## zinc-blende magnesium selenide
r²SCAN results
hole polaron coupling constant α: 1.9
Frohlich parameter (electron): 0.71

## Sr3AlO4F (I4/mcm)
r²SCAN results
hole polaron coupling constant α: 6.7
Frohlich parameter (electron): 2.9

## trigonal ordered Mg<sub>0.5</sub>Cd<sub>0.5</sub>Se (No. 156)
r²SCAN results
hole polaron coupling constant α: 1.4
Frohlich parameter (electron): 0.58

## 6H-SiC (P63mc)
r²SCAN results
hole polaron coupling constant α: 0.60
Frohlich parameter (electron): 0.47

## cubic ordered GaAs<sub>0.875</sub>P<sub>0.125</sub> (No. 216)
r²SCAN results
hole polaron coupling constant α: 0.15
Frohlich parameter (electron): 0.064